Simulation summary

Task: estimate the PBEsol result for ordered InCuHfSe2.5S0.5 (No. 6).
Answer: energy of mixing from InCuHfSe3 and InCuHfS3 in the P21/m structure 3.226 meV/atom